Simulation summary

When tetragonal Hf3NbC2N2 (P4/mmm, #123) is calculated with r2SCAN, the volume is 12 Å³ per atom.